Calculated properties

Compound  Space group  Case  Functional  Result  experimental value
GaY$_3$O  Pm-3m  -  MACE-MPA-0 (machine-learned potential)  cell volume per atom 20.9 Å3/atom  -
Zn$_2$SrGe$_2$  P-3m1  -  r2SCAN  ρλ along the c-axis 30.85 10⁻¹⁶ Ω m²  -
2H-SiC  P6$_3$mc  uniaxial strain ∥ [11-20]: +1%, transverse dimensions constant  SOGGA11-X  computed direct band gap 6.934 eV  unstrained SiC (3C, F-43m): smallest direct gap = 6.0 eV (298 K)
Ti$_2$N$_2$O  C2/m  -  r2SCAN  ΔH$_f$ -2.12 eV atom⁻¹  -